Computed values

| compound | space group | method | density of electronic states g(E) within roughly 0.2 eV on either side of the Fermi level [states/eV per atom] |
|---|---|---|---|
| NbSTe | Imma | DFT-r2SCAN | 0.433 |
| CuMg2 | P-3m1 | vdW-DF2 | 0.365 |